Computed values

According to ωB97X-D3(BJ), the gas-phase ligand-exchange TS for MoHF5 + SiH4 → MoH2F4 + SiH3F (singlet PES) has a length of the Mo-F bond being cleaved of 2.07 angstrom, an order of the breaking molybdenum-fluorine bond from Mayer analysis of 0.41, a length of the Si-H bond being cleaved of 1.68 angstrom, an order of the breaking silicon-hydrogen bond from Mayer analysis of 0.42, a forming Mo–H bond length of 1.81 angstrom and a Mayer bond order (MBO) of the Mo–H bond being formed of 0.53.
At the ωB97X-D3(BJ) level, the transition state of the gas-phase protolysis Mo(NH2)2F4 + NH3 → Mo(NH2)3F3 + HF (singlet path) shows a length of the Mo-F bond being cleaved of 2.63 angstrom, an order of the breaking molybdenum-fluorine bond from Mayer analysis of 0.26, a length of the H-N bond being cleaved of 1.41 angstrom, an order of the breaking hydrogen-nitrogen bond from Mayer analysis of 0.30, a forming Mo–N bond length of 2.10 angstrom and a Mayer bond order (MBO) of the Mo–N bond being formed of 0.89.